Crystal  Symmetry  System  Functional  Result
Zr2AuAg  P4/mmm, no. 123  in the Zr2AuZn lattice  r2SCAN meta-GGA  average DOS within approximately ±0.2 eV of the Fermi level 1.086 states/eV per atom; mean Fermi velocity ⟨vF⟩ 4.396 10⁵ m/s; direction-averaged ωp 6.562 eV; unscreened plasma energy in the basal plane 6.892 eV; Drude plasma frequency for light polarized along c 5.848 eV; (ρλ)_avg over directions 6.388 10⁻¹⁶ Ω m²
Hf2ZrSe4Te2  P3m1, no. 156  -  rev-vdW-DF2  average volume per atom 26.6 A^3/atom
potassium hexafluorophosphate  R-3, no. 148  -  DD-r2SCANH+SOC  theoretical energy band gap 14.72 eV
TaRhSn  F-43m  +4.5% biaxial strain in the (001) plane  WC  theoretical Eg^dir 0.916 eV
TaW5  Cmmm, no. 65  uniaxial strain ∥ [001]: -1.2%  GGA-PBEsol  average volume per atom 15.9 A^3/atom
Y3Ag4InS8  C2/m, no. 12  -  GGA-PBEsol  formation enthalpy -1.06 eV atom⁻¹
GaAl2BN4  I-4  -  HSE06+BSE  refractive index at 589 nm including excitonic effects 2.272
TiVC  P4/nmm, no. 129  -  PBEsol+DMFT  largest persistent d-electron local moment in the paramagnet 0.415 μ_B; max. d-shell μ_inst 1.907 μ_B; QP mass enhancement 1.425